Computed values

vdW-DF2 gives the (110) face of monoclinic TaCs2Br2I4 in C2/m (19.3 Å film) (remark: doubtful: it includes the strain energy of another functional's geometry) a surface energy of 0.13 J m-2.
HSE06 predicts that Mg3V2O8 in Cmce has a computed largest Eg near the Fermi energy of 4.950 eV and a computed E_gap (HOMO-LUMO) of 4.950 eV. When it is measured, the optical gap is 3.85 eV (fundamental absorption boundary, optical absorption).